WO3 (amorphous), reaction W-O + H2 → W-H + H-O of one molecule with one W-O bond, product structure from scission of a representative 2.02 Å bond in a 170° W–O–W bridge, target W originally bound to 5 O, departing O to 2 W by r²SCAN+rVV10 (remark: a learned potential made the glass; other bonds change too; its cells are open ones, with large voids; reducing the cations instead may be far more favourable; the attacked bond doesn't fully break) => W(attacked)–O(leaving) distance 2.24 Å, W···H separation of the attacked centre and the guest molecule's attacking atom 1.73 Å, H···H distance (attacking atom of the molecule to transferred atom) 2.80 Å, O(leaving)–H(transferred) distance 0.97 Å